First-principles data

Ti4MoGa (P4/mcc) by r2SCAN+rVV10 (remark: doubtful: it includes the strain energy of another functional's geometry) -> E_form -0.07 eV/atom
Ga2 Mg1 Sc4 Zn1 (P4/mmm, no. 123) by SevenNet-0 (machine-learned potential) -> polycrystalline shear modulus in the Voigt-Reuss-Hill approximation 14.01 GPa, Young's modulus E in the Hill approximation 39.49 GPa, elastic stiffness constant C11 93.22 GPa, elastic stiffness constant C12 51.50 GPa, elastic stiffness constant C13 70.40 GPa, elastic stiffness constant C33 83.89 GPa
W2SnS6 (P3m1), -1% biaxial strain in the (0001) plane by r2SCAN+D3(BJ) -> energy relative to the unstrained structure 3.551 meV atom⁻¹, avg. in-plane stress (+ = tension) -2.901 GPa
Be1 Ge1 Na2 P2 (P3m1, no. 156) by DFT-PBEsol -> calculated bandgap 1.18 eV
C1 Se2 V6 (C2/m, no. 12) by DFT (r2SCAN) -> E_form -0.46 eV/atom
Cs2 H1 K1 O8 Se2 (C2/m, no. 12) by WC (remark: doubtful: it includes the strain energy of another functional's geometry) -> E_form -1.11 eV/atom
Bi1 Sb1 Ti2 (R-3m, no. 166) by DFT (r2SCAN) -> elastic stiffness constant C13 69.28 GPa, elastic stiffness constant C33 123.3 GPa, elastic stiffness constant C44 64.06 GPa, Poisson's ratio from the Hill-averaged bulk and shear moduli 0.296, longitudinal sound velocity vl (polycrystalline) 4.258 km s⁻¹, isotropic aggregate VS 2.292 km s⁻¹
Cl1 Cu4 I3 (P-43m, no. 215), under biaxial strain of -1.5% in the (001) plane, other dimensions fixed by DFT-PBEsol -> calculated Eg (direct) 0.945 eV
Hg4 S1 Te3 (P-43m, no. 215), -1.5% equibiaxial strain in (001) by DFT (LDA) -> calculated bandgap 0.00 eV
Al1 Co2 Ga1 Ir4 (P4/mmm, no. 123) by DFT (LDA) -> E_form -0.18 eV/atom
Cr1 Mg5 Ni2 O8 (P4/mmm, no. 123) by DFT (r2SCAN) -> magnetic moment per atom 0.45 μ_B/atom
Hf1 N4 Ti2 V1 (R3m, no. 160), under biaxial strain of +3% in the (0001) plane, other dimensions fixed by DFT-PBEsol -> mean density of states in a window of roughly ±0.2 eV centred on EF 0.528 states/eV per atom, energy relative to the unstrained structure 34.02 meV atom⁻¹, avg. in-plane stress (+ = tension) 17.98 GPa